crystal  space group  case  functional  remark  result
iron(III) oxide (Fe2O3)  R-3c, No. 167  Ni incorporated on the Fe sublattice (Ni_Fe), doped with 25% nickel  LDA  doubtful  lattice constant a 4.717 angstrom; c-axis length 12.93 angstrom; average nearest-neighbor distance at the 6-coordinate dopant site 1.936 angstrom; ΔV/V (per-atom volumes) 0.790 %
titanium disilicide (TiSi2)  -  (001)-oriented film, ca. 7 Å thick  PBEsol  -  lattice constant a 3.522 angstrom; lattice parameter b 13.37 angstrom; average nearest-neighbor distance 2.453 angstrom; thickness d from the bottommost to the topmost atom 5.526 angstrom
Co2PtPdSi2  P-4m2, No. 115  Au incorporated on the Pd sublattice (Au_Pd), 1 of 4 replaced  PBE  -  lattice constant a 3.914 angstrom; c-axis length 5.471 angstrom; average nearest-neighbor distance at the 10-coordinate dopant site 2.671 angstrom; ΔV/V (per-atom volumes) 0.774 %
SrGaGe  P-6m2, No. 187  -  r2SCAN  doubtful: the k-mesh, or the interpolation on it, may be too coarse  lattice constant a 4.269 angstrom; c-axis length 4.715 angstrom; mean bond length at the Ga site for 3-fold coordination 2.465 angstrom